GaN, F-vacancy pair (F_N–V_Ga), charge +2, spin 3/2, about Cs symmetry, nucleus: Ga with 4 N at 1.93 to 1.94 Å, 1.93 Å from the atom with the most spin, mean of 2 alike, the higher in isotropic coupling's size of 2 such; r2SCAN on HSE06 geometries (remark: a state with opposed spins is lower; the ground state is unsure; the isotropic part lacks core polarization; in a test radical the isotropic part was over 25% off the all-electron value); Fermi contact term for ⁶⁹Ga: -38.1 MHz; Ga-69 dipolar hyperfine constant A_dip (A∥ = A_iso + 2A_dip): -0.38 MHz
β-Ga2O3 (space group C2/m), N on O's site next to a vacancy of O, charge +2, spin 1/2, on the O site with 4 Ga at a mean 2.01 Å and the O site with 3 Ga at a mean 1.87 Å, about C1 symmetry, nucleus: Ga with 4 O at 1.85 to 2.08 Å and 1 N at 1.93 Å, 1.93 Å from the atom with the most spin; DD-PBE0 on HSE06 geometries (remark: the isotropic part lacks core polarization); Fermi contact term for ⁶⁹Ga: -127 MHz; Ga-69 dipolar hyperfine constant A_dip (A∥ = A_iso + 2A_dip): 3.72 MHz